Computed values

When an O atom (bonded to 2 In and 1 Ga; 3.55 Å from the defect) at an O vacancy with one H 4.0 Å away (charge -1; as H on metal; the missing O was bonded to 2 In and 2 Zn; the metals nearest to the vacant site are Ga at 1.6 Å, In at 1.6 Å, Zn at 2.1 Å, Ga at 3.2 Å and Zn at 3.4 Å) in a-InGaZnO (In:Ga:Zn = 3:1:1) is calculated with r²SCAN (remark: such values missed their lab check; a learned potential made the glass; it may ionize in a larger cell; metals trap two of the electrons, and in HSE06 such forms are almost never as stable as charge +1), the C_Q(¹⁷O) is 5.34 MHz and the η (EFG) is 0.71.